Calculated properties

Calculations on the H₃O⁺-assisted cleavage of the Si–N bond of Si(NH₂)₃-NH₂ (a Si3N4 model cluster) by H₃PO₄ in water (3 further explicit waters, etchant at 1 mol/L, its parts already together, associative path) with ωB97M-V/SMD//B3LYP-D4 (remark: this method missed its lab check) yield a Gibbs energy of the fifth intermediate relative to the separated reactants (adduct, 25 °C) of -187.6 kJ/mol.